[DFT-r2SCAN] fergusonite terbium tantalate, (010) face: surface energy = 0.83 J/m^2
[DFT-r2SCAN] Zn3HgO4 (Pm, No. 6), (110) face: surface energy = 0.81 J/m^2
[r2SCAN+rVV10] InCdBr3 (Pnma, No. 62), (110) face (remark: perhaps lowered by a distortion): surface energy = 0.29 J/m^2
[DFT-r2SCAN] Ir2VTi (Cmcm, No. 63), (221) face: surface energy = 2.44 J/m^2
[DFT (LDA)] AgCu2La2 (Cmmm, No. 65), (010) face: surface energy = 1.07 J/m^2
[DFT-r2SCAN] MgIr4B4 (P42/n), (130) surface (remark: perhaps lowered by a distortion): surface energy = 1.41 J/m^2
[DFT-r2SCAN] Hf4C3 (R-3m, No. 166), (0001) face: surface energy = 1.92 J/m^2
[DFT-r2SCAN] KCuSe (P63/mmc), (11-22) surface: surface energy = 0.39 J/m^2
[DFT-r2SCAN] GaFe4Mn (P3m1, No. 156), (02-21) face: surface energy = 2.04 J/m^2
[DFT-r2SCAN] Co2Fe (P-3m1, No. 164), (10-10) face: surface energy = 2.75 J/m^2
[DFT-r2SCAN] ScCu6O8 (Fm-3m, No. 225), (110) face: surface energy = 1.00 J/m^2
[DFT-r2SCAN] Zn2AuZr (Fm-3m, No. 225), (331) face: surface energy = 1.32 J/m^2